DFT results

| compound | case | theory | remark | fraction of the band's vibrational character from the assigned motion [%] |
|---|---|---|---|---|
| (101) face of α-cristobalite SiO2 bearing 2.4 –OSi(CH3)3 and 2.4 –OH groups per square nanometer | band of the antisymmetric Si-C stretch of CH3 bonded to Si (mixed with the rock of CH3 bonded to Si; 3 modes per cell), 1.6 nm² supercell | r²SCAN+rVV10 | one of several forms of this termination; less sure, as it couples to atoms that were held | 45 |